r2SCAN run on BN (boron nitride) (space group F-43m, no. 216), boron-site zirconium finished: nearest-neighbour Zr–N distance, charge state +1 = 1.89 Å, displacement of Zr from the lattice site in charge state +1 = 0.04 Å, nearest-neighbour Zr–N distance, charge state 0 = 1.89 Å, displacement of Zr from the lattice site in charge state 0 = 0.17 Å
r2SCAN run on Ta3N5 (space group Cmcm), Zr on Ta's site, on the 4c site with 6 N neighbours at a mean 2.08 Å finished: nearest-neighbour Zr–N distance, charge state +3 = 2.10 Å, displacement of Zr from the lattice site in charge state +3 = 0.15 Å
HSE06 run on YAl3N4 (space group Cm, no. 8), yttrium-site zirconium, ordered phase of the alloy finished: nearest-neighbour Zr–N distance, charge state +1 = 1.99 Å, displacement of Zr from the lattice site in charge state +1 = 0.01 Å